## a-Ge–Te–Se (46 at.% Ge, 41 at.% Te and 13 at.% Se)
r2SCAN+rVV10 results
remark: a learned potential made the glass; this method failed its lab check; its conductivities tend to be low
κ_AF at room temperature: 0.162 W/m-K
α(300 K): 0.122 mm²/s

## amorphous titanium niobium oxide (Nb/(Ti+Nb) = 0.43)
r2SCAN+rVV10 results
remark: a learned potential made the glass; this method failed its lab check; its conductivities tend to be low
κ_AF at room temperature: 0.961 W/m-K
α(300 K): 0.404 mm²/s

## amorphous lanthanum magnesium hafnium oxide (Mg/(La+Mg+Hf) = 0.23, Hf/(La+Mg+Hf) = 0.1)
r2SCAN+rVV10 results
remark: a learned potential made the glass; this method failed its lab check; its conductivities tend to be low
κ_AF at room temperature: 0.776 W/m-K
α(300 K): 0.349 mm²/s

## a-Ge–Te–Se (34 at.% Ge, 24 at.% Te and 42 at.% Se)
r2SCAN+rVV10 results
remark: a learned potential made the glass; this method failed its lab check; its conductivities tend to be low
κ_AF at room temperature: 0.140 W/m-K
α(300 K): 0.112 mm²/s

## amorphous tin germanium indium oxide (Ge/(Sn+Ge+In) = 0.3, In/(Sn+Ge+In) = 0.18)
r2SCAN+rVV10 results
remark: a learned potential made the glass; this method failed its lab check; its conductivities tend to be low
κ_AF at room temperature: 0.760 W/m-K
α(300 K): 0.311 mm²/s

## amorphous tin indium hafnium gallium oxide (In/(Sn+In+Hf+Ga) = 0.27, Hf/(Sn+In+Hf+Ga) = 0.16, Ga/(Sn+In+Hf+Ga) = 0.11)
r2SCAN+rVV10 results
remark: a learned potential made the glass; this method failed its lab check; its conductivities tend to be low
κ_AF at room temperature: 0.799 W/m-K
α(300 K): 0.322 mm²/s

## amorphous Ge13Ga7Te80
r2SCAN+rVV10 results
remark: a learned potential made the glass; this method failed its lab check; its conductivities tend to be low
κ_AF at room temperature: 0.124 W/m-K
α(300 K): 0.108 mm²/s

## a-Sb–Te–Se (36 at.% Sb, 31 at.% Te and 33 at.% Se)
r2SCAN+rVV10 results
remark: a learned potential made the glass; this method failed its lab check; its conductivities tend to be low
κ_AF at room temperature: 0.165 W/m-K
α(300 K): 0.135 mm²/s

## a-Sn–Ge–Si–S (9 at.% Sn, 50 at.% Ge, 11 at.% Si and 30 at.% S)
r2SCAN+rVV10 results
remark: a learned potential made the glass; this method failed its lab check; its conductivities tend to be low
κ_AF at room temperature: 0.270 W/m-K
α(300 K): 0.169 mm²/s

## amorphous silicon lanthanum oxide (La/(Si+La) = 0.09)
r2SCAN+rVV10 results
remark: a learned potential made the glass; the cells have voids; this method failed its lab check; its conductivities tend to be low
κ_AF at room temperature: 0.876 W/m-K
α(300 K): 0.507 mm²/s

## amorphous silicon lanthanum magnesium potassium oxide (La/(Si+La+Mg+K) = 0.3, Mg/(Si+La+Mg+K) = 0.08, K/(Si+La+Mg+K) = 0.06)
r2SCAN+rVV10 results
remark: a learned potential made the glass; this method failed its lab check; its conductivities tend to be low
κ_AF at room temperature: 0.629 W/m-K
α(300 K): 0.322 mm²/s

## a-Ge–As–Sb–Te (11 at.% Ge, 6 at.% As, 12 at.% Sb and 71 at.% Te)
r2SCAN+rVV10 results
remark: a learned potential made the glass; this method failed its lab check; its conductivities tend to be low
κ_AF at room temperature: 0.148 W/m-K
α(300 K): 0.126 mm²/s

## amorphous yttrium scandium zirconium hafnium oxide (Sc/(Y+Sc+Zr+Hf) = 0.21, Zr/(Y+Sc+Zr+Hf) = 0.09, Hf/(Y+Sc+Zr+Hf) = 0.07)
r2SCAN+rVV10 results
remark: a learned potential made the glass; this method failed its lab check; its conductivities tend to be low
κ_AF at room temperature: 0.946 W/m-K
α(300 K): 0.395 mm²/s

## a-SiAlON (29.6 at.% Si, 7.9 at.% Al, 45.7 at.% O and 16.9 at.% N)
r2SCAN+rVV10 results
remark: a learned potential made the glass; this method failed its lab check; its conductivities tend to be low
κ_AF at room temperature: 1.01 W/m-K
α(300 K): 0.544 mm²/s

## a-Ge–Sb–Te (31 at.% Ge, 33 at.% Sb and 36 at.% Te)
r2SCAN+rVV10 results
remark: a learned potential made the glass; this method failed its lab check; its conductivities tend to be low
κ_AF at room temperature: 0.163 W/m-K
α(300 K): 0.127 mm²/s

## a-Si0.118C0.882:H (15 at.% H, density 2.399 g/cm³)
r2SCAN+rVV10 results
remark: a learned potential made the glass; this method failed its lab check; its conductivities tend to be low
κ_AF at room temperature: 1.27 W/m-K
α(300 K): 0.673 mm²/s